Computed values

With rev-vdW-DF2, we obtain for the band of the antisymmetric deformation of CH3 bonded to O (2 modes per cell) at the reacting site after the step O-H* + Si(nPr)(OMe)3 → O-Si(nPr)(OMe)2* + MeOH on α-cristobalite SiO2(101) surface with 4.9 single silanol groups per nm² (1.6 nm² cell) (remark: such values missed their lab check in r2SCAN+rVV10; the product may have lower forms) a harmonic wavenumber (intensity-weighted mean) of 1448 cm-1. With HSE06 at r2SCAN's lattice, we obtain for O_i in c-Si (charge 0, C2 symmetry, local vibrational mode: the highest of 2, an asymmetric Si-O-Si stretch) a harmonic wavenumber (64-site cell, one k-point) of 1148 cm-1. With r2SCAN+rVV10, we obtain for the band of the O-H stretch of OH bonded to two Al and Hf (one mode per cell) at the reacting site after the step O-H* + Hf(OMe)4 → O-Hf(OMe)3* + MeOH on hydroxyl-covered (0001) face of alpha-Al2O3 with 15.3 bridged OH groups/nm² (1.4 nm² cell) (remark: such values missed their lab check in r2SCAN+rVV10; the product may have lower forms) a harmonic wavenumber of 3710 cm-1, an anharmonic wavenumber (Morse estimate) of 3523 cm-1 and a harmonic wavenumber with D in place of H of 2697 cm-1. With HSE06 at r2SCAN's lattice, we obtain for the Al_Hf-H_i complex in o-HfO2 [#29] (charge -2, C1 symmetry, local vibrational mode: the highest of 3) a harmonic wavenumber (96-site cell, one k-point) of 1530 cm-1. With PBEsol at r2SCAN's lattice, we obtain for the Ti_Si-H_i complex in β-N4Si3 (charge -1, Cs symmetry, local vibrational mode: the 3rd highest of 8) a harmonic wavenumber of 1340 cm-1. With HSE06 at r2SCAN's lattice, we obtain for the Cl_C-Si_C complex in 4H-CSi (4H polytype, charge +1, Cs symmetry, local vibrational mode: the highest of 3, in a phonon gap) (remark: its lab check passed, but had no case like this; the structure may be metastable in r2SCAN) a harmonic wavenumber of 695 cm-1.